Simulation summary

crystal	symmetry	system	method	strain normal to the (001) plane [%]
Sr<sub>2</sub>HfZrO<sub>6</sub>	I4/m, No. 87	-0.8% biaxial strain parallel to (001)	DFT (PBEsol)	0.413
Mo2N	I41/amd	-1.2% biaxial strain in the (001) plane	DFT (PBEsol)	1.223
CsPbI3	P4/mbm	-3% biaxial strain in the (001) plane	DFT (PBEsol)	1.344
DyCeFe<sub>2</sub>Si<sub>2</sub>	P4mm, No. 99	+0.5% biaxial strain parallel to (001)	DFT (PBEsol)	-0.351
BaSr2Ti3O9	P4/mmm	+1.6% biaxial strain in the (001) plane	DFT (r2SCAN)	-0.979
Y5Ni2Bi	I4/mcm	-1.2% biaxial strain in the (001) plane	DFT (PBEsol)	1.963
Ta<sub>5</sub>NbSb<sub>2</sub>	P-4m2, No. 115	+1% biaxial strain parallel to (001)	DFT (r2SCAN)	-0.549
Cr<sub>6</sub>RuIrN<sub>2</sub>	P4/mmm, No. 123	+1% biaxial strain parallel to (001)	DFT (PBE)	-0.570
GeSc<sub>2</sub>Te<sub>4</sub>	I-4m2, No. 119	+1.6% biaxial strain parallel to (001)	DFT (PBEsol)	-0.309
GeSi5N8	I-4	+3% biaxial strain in the (001) plane	DFT (PBE)	-3.047
Co2NiIn	I4/mmm	+2.4% biaxial strain in the (001) plane	DFT (PBE)	-3.618
CeAlSn	I4<sub>1</sub>md, No. 109	-1.6% biaxial strain parallel to (001)	DFT (PBEsol)	1.328
Si5C2Ge3	I-4m2	+2% biaxial strain in the (001) plane	DFT (PBE)	-1.410
MgAg<sub>2</sub>GeTe<sub>4</sub>	I-4, No. 82	-2.4% biaxial strain parallel to (001)	DFT (PBEsol)	3.290
BaCaTi<sub>2</sub>O<sub>6</sub>	P4/mmm, No. 123	+1.5% biaxial strain parallel to (001)	DFT (PBEsol)	-0.883
YSi<sub>2</sub>NbO<sub>8</sub>	I-4, No. 82	-1.2% biaxial strain parallel to (001)	DFT (PBE)	1.237